At the HISS level, near-interfacial H_i defect in an a-HfO2/a-In2O3 stack (d = 3.4 Å from interface 1 into a-HfO2, bonding: 1 O (q = +1), 2 Hf (q = -1), E_F = VBM of a-In2O3, reference: molecular H2) (remark: one site in one model; not converged with the cell's size; its depth differs with its charge; not checked against measurements) shows a formation energy of the -1 charge state of 3.36 eV.
At the optB88-vdW on rev-vdW-DF2 geometries level, an ordered monolayer of the amine C10H6F17N (R-NH2 → RNH2*, R = 1H,1H,2H,2H-perfluorodecyl) on pristine (110) surface of rutile TiO2 (molecular coverage 2.09 nm⁻², 2 per periodic cell) (remark: this kind of calculation missed its lab check; sensitive to the slab's thickness; such changes were mostly too negative) shows a coating-induced work function change Δφ from the vacuum level shift under flat-band conditions of -0.74 eV.
According to r2SCAN on HSE06 geometries, Be at the Si position paired with P at the C position in 4H-SiC (P63mc, #186) (4H polytype, charge 0, spin 1/2, on the hexagonal site of Si and the quasi-cubic site of C, about C1 symmetry, nucleus: P with 1 Be at 2.12 Å and 3 Si at 2.16 to 2.17 Å, part of the defect and with the most spin) (remark: the isotropic part lacks core polarization) has an A_iso(³¹P) of 400 MHz and a dipolar ³¹P hyperfine coupling T (A∥ = A_iso + 2T) of 94.5 MHz.
At the HSE06+D3(BJ) level, interstitial H near the interface of amorphous SiO2 on monolayer MoS2 (5.1 Å into the amorphous SiO2 from interface 2, bonded to 1 O at charge +1, bonded to 1 Si at charge -1) (remark: one site in one model; one charge is only metastable; its depth differs with its charge; this method missed its lab check; includes rebonding) shows a ΔQ (+1/0) of 6.4 amu^½ Å.
According to HSE06-D3(BJ)//r2SCAN+rVV10, the reaction N-H* + N-InMe2* → (N)2InMe* + CH4 (later ligand exchange; following N-H* + InMe3 → N-InMe2* + CH4; the grafted In is bonded to one N and two NH2 of the surface) on β-Si3N4(0001) (NH2: 6.0/nm², NH: 6.0/nm²) (1.50 nm² supercell) (remark: not checked against measurements) has a ΔE_rxn (to separated products) of -0.19 eV, a ΔE_r to the adsorbed state, before desorption of -0.34 eV and an energy cost of releasing the product molecule from the surface into the gas phase of 0.16 eV.
At the optB88-vdW//rev-vdW-DF2 level, the reaction ZrCpCl3* + Si* → ZrCpCl2* + SiCl* on Si-terminated ZrSi2(021) (axes c < a < b) (remark: this method puts whole depositions too far uphill) shows a reaction energy with each species adsorbed separately of -0.50 eV.
According to r2SCAN on r2SCAN+rVV10 geometries, a C atom (in C2H6In; bonded to 3 H and In; one of 2 alike) of reacted InMe3 (split into C2H6In (on O) and CH3 (on Al)) on bare a-Al2O3 (coverage 0.90 × 10¹⁴ cm⁻²) (remark: one small patch, and a learned potential made the glass; other products may be lower) has a net Bader charge of the carbon atom in the ground state of -0.36 e, a C Bader charge (core-hole state, incl. hole charge) of -1.20 e and an extra electrons in the adsorbate's Bader volumes with the core hole relative to the ground state (overestimate of charge transfer) of 0.12.
According to HSE06 hybrid DFT, Ti on Hf's site next to Y on Hf's site in monoclinic HfO2 (P21/c) (charge 0, spin 1/2, about C1 symmetry, nucleus: Ti with 6 O at 1.84 to 2.15 Å, part of the defect, 2.79 Å from the atom with the most spin) (remark: a lower, rearranged state exists) has a ∫(ρ↑ − ρ↓) dV over the atom's Voronoi cell of -0.022 electrons, a spin-up minus spin-down s occupation in the atom's PAW sphere of -0.001 electrons, a p-orbital spin population in the atom's PAW sphere of -0.002 electrons and a d-projected spin magnetization within the atom's PAW sphere of -0.021 electrons.